First-principles data

ScMg2Sr2LiN4 in P2_1 / r2SCAN meta-GGA / compression modulus 93 GPa
BaSrPt2O6 in P21/m / r2SCAN meta-GGA / magnetic moment 0.00 μB/atom
ilmenite TiCoO3 (0001) surface, on: anion / r²SCAN+U / H adsorption energy at an anion site 0.54 eV
Mo6AlS8 in P1 / DFT (PBEsol) / modulus of rigidity (G) 37 GPa / Young's modulus (Y) 98 GPa